Simulation summary

- gas-phase dissociation SH(NMe2) → S(NMe2) + H: CCSD(T)//ωB97X-D3(BJ) (remark: not checked against measurements) bond dissociation energy at 0 K 2.95 eV
- tetragonal rutile tin(IV) oxide, N_O, charge +3, spin 1, about C1 symmetry, nucleus: Sn with 6 O at 1.96 to 2.30 Å, 3.15 Å from the atom with the most spin: PBEsol on HSE06 geometries (remark: this charge is never the stable one) net spin on the atom (in its Voronoi cell) 0.012 electrons
- Al5 cluster on H-terminated Si(111) (one H per top Si atom), most stable structure that is 3D or stands on the surface: r2SCAN+rVV10 (remark: the heaped form may be barely stable, or a saddle) shortest Al-Al distance within the cluster 2.50 Å, shortest distance to a surface H atom 2.01 Å, net Hirshfeld spin moment on the cluster 0.8 μB, adhesion energy against the free cluster frozen in this shape (positive if bound) 0.80 eV
- Al(CH₃)₂* fragmentation step giving Al(CH₃)* + CH₃* on an Mo(111) slab: harmonic transition-state theory on rev-vdW-DF2 (remark: this method missed its lab check on barriers) log10 of the forward rate constant in s⁻¹ (200 °C) 8.7, log10 of the forward rate constant in s⁻¹ (300 °C) 9.3, log10 of the forward rate constant in s⁻¹ (400 °C) 9.8, log10 of the backward rate constant in s⁻¹ (300 °C, per site at unit coverages) 8.5
- tetragonal (P42/nmc) ZrO2 with Al on 6.25% of the cation sites, Gd on 6.25% of the cation sites and compensating vacancies on 3.12% of the O sites, stress-free, one quasi-random Zr28Al2Gd2O62 cell: DFT-r2SCAN (remark: not checked against measurements) shortest edge of the pseudocubic cell 5.090 Å, middle edge of the pseudocubic cell 5.136 Å, longest edge of the pseudocubic cell 5.155 Å
- amorphous In-Ga-Zn-O (In:Ga:Zn = 2:1:1), In atom (with a share of the trapped electrons; neighbours O at 2.07, 2.11 and 2.20 Å; nearest metal Zn at 2.63 Å; 4.41 Å from the defect) at interstitial H (charge -1; as a hydroxyl; nearest metals In at 2.5 Å, Zn at 2.6 Å, Ga at 2.6 Å, In at 2.6 Å and In at 3.0 Å): DFT-r2SCAN (remark: not checked against measurements; a learned potential made the glass; it may ionize in a larger cell; metals trap two of the electrons, and in HSE06 such forms are almost never as stable as charge +1; includes a lasting rearrangement of the glass; without the cell's charged background, about 0.2 eV higher per unit of positive charge; with the core hole its sign may differ) initial-state In 1s binding-energy shift (relative to its element's mean in the defect-free film) -0.29 eV, initial-state In 1s binding-energy shift (relative to the same atom without the defect) 0.07 eV
- isolated slab with 5 metal-atom layers built from bulk ferroelectric Pca21 Hf₀.₅Zr₀.₅O₂ in the (111) orientation, +1.5% in-plane biaxial strain, no adsorbates, polar axis along [001], Hf and Zr on alternating planes: r2SCAN+rVV10 (remark: this method missed its lab check) change from the bulk in the spacing between cation layers 1 and 2 (counted from the polarization's positive face) -1.6 %, change from the bulk in the spacing between cation layers 2 and 3 (counted from the polarization's positive face) 0.4 %, change from the bulk in the spacing between cation layers 3 and 4 (counted from the polarization's positive face) -0.1 %, change from the bulk in the spacing between cation layers 4 and 5 (counted from the polarization's positive face) -0.6 %
- α-cristobalite SiO₂(101) with 4.9 Q³ silanols/nm², surface O atom (bonded to Si, and to In of the adsorbate; accepting an H bond from O; 0.3 Å below the adsorbate-free surface's top heavy atom) beside the adsorbed product of the step O-InMe2* + O3 → O-InMe(CH2-OOOH)* (earlier: InMe3 binds at O-H and loses Me as CH4), coverage 0.61 × 10¹⁴ cm⁻²: r2SCAN on r2SCAN+rVV10 geometries (remark: the product may have lower forms) Bader charge of O (ground state) -1.50 e, Bader charge of O (with the core hole, counting its charge) -0.86 e
- gas-phase reaction RuCp(SiH3)(CO)2 → RuCp(SiH3)(CO) + CO: a collision-limit estimate on PBE0-D3(BJ) (remark: not checked against measurements) log10 of an upper bound on the high-pressure rate constant in s⁻¹ (200 °C) -4.2, log10 of an upper bound on the high-pressure rate constant in s⁻¹ (300 °C) -0.3, log10 of an upper bound on the high-pressure rate constant in s⁻¹ (400 °C) 2.5
- aqueous-phase oxidation by the HO₂⁻ anion of the Si–H bond in SiGeSn modeled as a Si(SiH₃)(SnH₃)(OH)–H cluster, stepwise oxidation mechanism, 3 additional explicit waters, etchant concentration 1 mol/L: PBE0-D3(BJ)/SMD//B3LYP-D4 (remark: this method missed its lab check) Gibbs energy of the reactant complex relative to the separated reactants (25 °C) -12.4 kJ/mol, Gibbs energy of the first transition state relative to the separated reactants (Si-O forms, 25 °C) 26.4 kJ/mol, Gibbs energy of the intermediate relative to the separated reactants (adduct, 25 °C) 1.4 kJ/mol, Gibbs energy of the second transition state relative to the separated reactants (H-O forms, Si-H breaks, O-O breaks and 2 H transfers, 25 °C) 44.4 kJ/mol, Gibbs energy of the product complex relative to the separated reactants (25 °C) -445.7 kJ/mol
- an isolated pair of neutral Ni and In atoms, lowest electronic state found, relative to the separate atoms: scalar-relativistic Hartree-Fock (remark: not checked against measurements) interaction energy (2.2 Å apart) 1.508 eV
- hydroxylated monoclinic HfO2(-111), with 2.3 terminal OH and 2.3 bridging OH per nm², Hf atom (in Cl2Hf; bonded to 2 Cl, and to 2 O of the surface) of the adsorbed product of the step O-H* + O-HfCl3* → (O)2HfCl2* + HCl (earlier: HfCl4 binds at O-H and loses Cl as HCl), coverage 0.76 per nm²: r2SCAN ΔSCF on r2SCAN+rVV10 geometries (remark: its lab check passed, but had no case like this; its calibration, in a metal, may not carry over; the product may have lower forms; less sure for a transition metal in a compound) core-level Hf 4f7/2 binding energy (from the vacuum level of the adsorbate-free surface, calibrated to one measured line) 21.74 eV
- interstitial S at the asymmetric 52.2° grain boundary (3 -4 0)/(2 -11 10) (Σ75) in fcc Cu, site ranked 45 of 62 from the most stable by a learned potential, 1.04 solute atoms per nm²: DFT-r2SCAN (remark: not checked against measurements; the solute changed the boundary's structure) segregation energy from its most stable site in bulk Cu (negative if bound) -0.26 eV
- amorphous InGaZnO₄ generated with a cooling rate of 3 K/ps, O atom (of a hydroxyl; neighbours In at 2.17 Å (which has 6 O), In at 2.18 Å (6 O), In at 2.37 Å (4 O); H at 0.990 Å; 0.99 Å from the defect) at interstitial H (charge -1; as a hydroxyl; nearest metals Zn at 2.2 Å, In at 2.6 Å, Ga at 2.6 Å, In at 2.7 Å and In at 2.8 Å): DFT-r2SCAN (remark: not checked against measurements; a learned potential made the glass; metals trap two of the electrons, and in HSE06 such forms are almost never as stable as charge +1; includes a lasting rearrangement of the glass; without the cell's charged background, about 0.2 eV higher per unit of positive charge; with the core hole its sign may differ) initial-state O 1s binding-energy shift (relative to its element's mean in the defect-free film) 0.86 eV, initial-state O 1s binding-energy shift (relative to the same atom without the defect) 1.29 eV
- gas-phase ion-pair formation e⁻ + AlH3(NHMe2) → AlH2(NHMe2)⁺ + H⁻ + e⁻: r2SCAN-D4//ωB97X-D3(BJ) (remark: not checked against measurements) thermochemical threshold energy at 0 K 8.35 eV
- single gas-phase pair of neutral Ga and Cd atoms, lowest electronic state found, relative to the separated-atom limit: scalar-relativistic r2SCAN (remark: not checked against measurements) interaction energy (0.3 Å apart) 9216.3 eV, interaction energy (0.35 Å apart) 6166.8 eV, interaction energy (0.4 Å apart) 4317.4 eV, interaction energy (0.45 Å apart) 3105.2 eV, interaction energy (0.5 Å apart) 2210.8 eV, interaction energy (0.6 Å apart) 1181.8 eV
- clean (0001) surface of cobalt, reaction Hf(NMe2)4 → Hf(NMe2)3* + NMe2* (Hf(NMe2)4 = tetrakis(dimethylamido)hafnium) at a full inhibitor layer of acetic acid (bound by AcOH → C2H3O2* + ½ H2; 6.8 per nm²), less one molecule per cell,, supercell area of 1.47 nm²: rev-vdW-DF2//r2SCAN+rVV10 (remark: not checked against measurements) reaction energy (from the separated reactants to the adsorbed products) -0.65 eV
- Pca2_1 ZrO₂:Si with 3.12% Si on the cation sublattice and 3.12% uncompensated O vacancies on the O sublattice, stress-free, Zr₃₁SiO₆₂ SQS supercell, one configuration: DFT-HSE06 (remark: not checked against measurements) lattice constant a 5.266 Å, lattice constant b 5.040 Å, lattice constant c 5.047 Å
- zirconium boride (space group P6/mmm, #191), AlB₂ prototype, fully relaxed shear in the (0001)[21̄1̄0] slip system: DFT-r2SCAN lowest phonon frequency (over a small supercell's wavevectors without the translations, negative if imaginary, at 14% shear strain) 4.05 THz, lowest phonon frequency (over a small supercell's wavevectors without the translations, negative if imaginary, at 21% shear strain) 2.21 THz
- PdHg (space group P2₁3, #198), at the r2SCAN equilibrium geometry: r2SCAN + Boltzmann transport with a constant mean free path (remark: not checked against measurements) transverse orbital magnetoresistance Δρ/ρ (averaged over three axes, with field times mean free path at 100 T nm) 2.5 %, transverse orbital magnetoresistance Δρ/ρ (averaged over three axes, with field times mean free path at 1000 T nm) 62 %, longitudinal orbital magnetoresistance Δρ/ρ (averaged over three axes, with field times mean free path at 100 T nm) 1.8 %, longitudinal orbital magnetoresistance Δρ/ρ (averaged over three axes, with field times mean free path at 1000 T nm) 39 %
- amorphous In-Ga-Zn-O (In:Ga:Zn = 5:1:3), O atom (bonded to 2 In and 1 Zn; to 2 In and 2 Zn without the defect; 2.71 Å from the defect) at an O vacancy (charge +2; the missing O was bonded to 1 Ga and 2 Zn; nearest metals Zn at 2.4 Å, Ga at 2.5 Å, Zn at 2.7 Å, Zn at 3.0 Å and Zn at 3.4 Å): HSE06 on r2SCAN geometries (remark: such values missed their lab check; a learned potential made the glass; includes a lasting rearrangement of the glass) quadrupole coupling C_Q of ¹⁷O 5.12 MHz
- Lu-doped wurtzite AlN with Lu on 16.7% of cation sites, (0001)-oriented film at +3% epitaxial strain, biaxial, one Al₄₀Lu₈N₄₈ special quasirandom structure, uniform switching through the hexagonal layered (h-BN-type) phase: r2SCAN+rVV10 (remark: not checked against measurements) switching barrier 192.1 meV per formula unit, energy of the reversed state relative to the start, with the dopants left in place 1.3 meV per formula unit, spontaneous polarization (half the charge switched along c) 105.5 μC/cm²
- O vacancy near the amorphous Al₂O₃/amorphous InGa₃Zn₂O₈ interface, a-InGa₃Zn₂O₈ side, 2.4 Å from interface 1, local coordination 2 Ga + 2 Zn, Fermi level at the valence band maximum of a-InGa₃Zn₂O₈, O₂ molecule reference: DFT-r2SCAN (remark: one site in one model; includes a wider rearrangement of the stack; not converged with the cell's size; a lower structure may be missing; not checked against measurements) formation energy (charge +2) 0.50 eV
- amorphous In-Ga-Zn oxide (In:Ga:Zn = 4:2:3), O atom (bonded to 2 In and 1 Ga at 1.82 to 2.13 Å), defect-free, quenched sample 6: LAK on r2SCAN geometries (remark: such values missed their lab check; a learned potential made the glass) quadrupole coupling C_Q of ¹⁷O 4.32 MHz
- dissociation of adsorbed H₂O into adsorbed OH and H on O-covered, Si-terminated tetragonal MoSi₂(112) (12.1 O nm⁻²), A = 1.24 nm²: harmonic transition-state theory on rev-vdW-DF2 (remark: this method missed its lab check on clean surfaces' barriers; the surface itself rearranges; the layer has a lower arrangement that the search missed; may include a further rebuilding of the surface) log10 of the forward rate constant in s⁻¹ (200 °C) 6.4, log10 of the forward rate constant in s⁻¹ (300 °C) 7.5, log10 of the forward rate constant in s⁻¹ (400 °C) 8.3
- Ba₅Al₅Sn (space group P6̄m2, #187), at the r2SCAN equilibrium geometry: DFT-PBEsol ballistic conductance per area (across the (0001) plane) 0.174 ×10¹⁵ S/m², ballistic conductance per area (across the (10-10) plane) 0.157 ×10¹⁵ S/m², ballistic conductance per area (across the (11-20) plane) 0.164 ×10¹⁵ S/m², ballistic conductance per area (across the (10-11) plane) 0.175 ×10¹⁵ S/m²
- gas-phase dissociative ionization e⁻ + B(OMe) → B⁺ + OCH3 + 2 e⁻: PBE0-D3(BJ)//ωB97X-D3(BJ) (remark: not checked against measurements) thermochemical threshold energy at 0 K 14.75 eV
- amorphous Ta2O5, reaction Ta-O + NH3 → Ta-NH2 + H-O of one molecule with one Ta-O bond, at one 2.13 Å bond picked as typical, with the attacked Ta bonded to 6 O, and the leaving O to 3 Ta at angles of 98° and 147° to the bond: PBE0-D3(BJ) on r2SCAN+rVV10 geometries (remark: not checked against measurements; a learned potential made the glass; the search is unsure in glasses with a metal) energy of the molecule beside the bond before it reacts (relative to the free gas and the empty glass) -0.01 eV
- bare Ir(111), etch step HCl(g) → Cl (on 1 Ir) + H (on 1 Ir) (HCl breaking its H-Cl bond), 1.02 nm² cell: transition-state theory on RPBE//r2SCAN+rVV10 (remark: not checked against measurements) log10 of the rate of crossing the barrier in s⁻¹ (from the gas at 1 Torr, per free site, 600 °C) 1.5
- O vacancy near the amorphous Al₂O₃/amorphous InGaZnO₄ interface, 1.2 Å into the amorphous Al2O3 from interface 1, total charge +1, reaction: H in the O vacancy → the vacancy + H on a nearby anion: DFT-r2SCAN (remark: one path at one site in one model; the reactants have a lower arrangement; the products have a lower arrangement; only H's modes are counted; not checked against measurements) zero-point correction to the forward barrier (with hydrogen) -0.090 eV, zero-point correction to the forward barrier (with deuterium) -0.064 eV, zero-point correction to the reverse barrier (with hydrogen) -0.171 eV, zero-point correction to the reverse barrier (with deuterium) -0.121 eV, zero-point correction to the reaction energy (with hydrogen) 0.080 eV, zero-point correction to the reaction energy (with deuterium) 0.057 eV
- gas-phase reaction SnCl₄ + N₂H₄ → Sn(NH₂NH)Cl₃ + HCl: ωB97M-V//ωB97X-D3(BJ) (remark: this method missed its lab check on activation energies; the saddle lies below the separated products) activation enthalpy at 298 K (from separated reactants, singlet path) 52.9 kJ/mol
- CCHCHCC adsorbed on Al/Ni-terminated NiAl(110): rev-vdW-DF2 (remark: this method missed its lab check) formation energy (against CH4(g) and H2(g)) 7.39 eV